First-principles data

* reaction Sc(CH3C(O)CHC(CH2)O)(acac)2* → Sc(acac)2* + CH3C(O)CHC(CH2)O* on Al/Sc-terminated Al3Sc(111), acac: acetylacetonate: rev-vdW-DF2 breaking Sc-O bond distance at the TS 2.80 Å, TS imaginary mode frequency with a frozen slab (absolute value) 53 cm⁻¹, net Bader charge of the adsorbate at the transition state -1.68 e, ZPE correction to the forward barrier 0.03 eV